Simulation summary

| compound | space group | theory | remark | result |
|---|---|---|---|---|
| Bi2In4S9 (100) deposited on BaTe3 (001) | - | r²SCAN+rVV10 with HSE06 band edges | this method missed its lab check | barrier height for electrons going from BaTe3 to Bi2In4S9 -0.26 eV |
| CoPtGe2 | P2_1/m, monoclinic | r2SCAN meta-GGA | - | EFG Vzz (Pt) 16.7 ×10²¹ V/m²; (Vxx − Vyy)/Vzz at the Pt site 0.59 |